First-principles data

[r2SCAN] K2Ca(TeO3)2 in R-3m: calculated energy gap = 4.07 eV
[HSE06] Ti2O3(OH)2·2H2O in C2/m: calculated energy gap = 4.40 eV